First-principles data

formula	space group	case	method	result	experimental value
ZrO2	P42/nmc	+1.5% biaxial strain in the (001) plane	PBE	relative permittivity εr (electronic contribution, averaged over directions) 5.519; long-wavelength index of refraction (isotropic average) 2.349; ne − no -0.194	ZrO2 (tetragonal, P42/nmc): refractive index 2.05 (film, visible region, approximate); unstrained ZrO2 (baddeleyite, P21/c): size of the birefringence 0.07 (greatest minus least index); unstrained ZrO2 (tetragonal, P42/nmc): electronic permittivity 4.9 (orientation average)
WTiSi2	Pmm2	+1% biaxial strain in the (001) plane	r²SCAN	average DOS within approximately ±0.2 eV of the Fermi level 0.367 states/eV per atom; avg. Fermi velocity vF 6.537 10⁵ m/s; strain-induced change in total energy 2.804 meV atom⁻¹; direction-averaged in-plane stress σip (positive for tension) 3.072 GPa	-